DFT results

Mo((CH3)3CN)2Cl2/SiH(CH3)3 thermal ALD process for Mo on Mo(110), doses: 10 Pa for 2 s then 100 Pa for 10 s, with 5 s purges by a mean-field microkinetic model on optB88-vdW//rev-vdW-DF2 (worse than guessing on published processes) (remark: this model missed its lab check; the model has no sink for the precursor's carbon, so any that stays limits growth; saturation is unsure, as dense layers rebuild the surface; no growth of Mo, with solid C favoured; that may be false, as this functional puts deposition too far uphill) → net Mo growth per cycle (100 °C) 0.00 atoms/nm², net Mo growth per cycle (200 °C) 0.00 atoms/nm², net Mo growth per cycle (300 °C) 0.00 atoms/nm², net Mo growth per cycle (400 °C) 0.00 atoms/nm²
thermal ALD of MoSi2 on Si-terminated tetragonal MoSi2(112) from Mo((CH3)3CN)2(N(CH3)2)2, then SiH4, then H2, doses: 10 Pa for 2 s then 100 Pa for 10 s then 100 Pa for 10 s, with 5 s purges by a mean-field microkinetic model on r²SCAN+rVV10//rev-vdW-DF2 (worse than guessing on published processes) (remark: this model missed its lab check; growth from the precursor alone may be false; the model has no sink for the precursor's carbon, so any that stays limits growth; saturation is unsure, as dense layers rebuild the surface; no growth of MoSi2, with solid Si3N4 favoured; that may be false, as this functional puts deposition too far uphill; not yet steady) → net Mo growth per cycle (200 °C) 0.032 atoms/nm², net Si growth per cycle (200 °C) 0.065 atoms/nm²